Simulation summary

1. gas-phase abstraction Ta((CH3)3CN)(N(CH3)2)3 + CH3 → Ta(CH3C(CH2)(CH3)N)(N(CH3)2)3 + CH4: PW6B95-D3(BJ)//ωB97X-D3(BJ) (remark: the same calculation in ωB97M-V missed its lab check on activation energies) activation enthalpy ΔH‡ at 298 K for the doublet pathway from isolated reactants 44.3 kJ/mol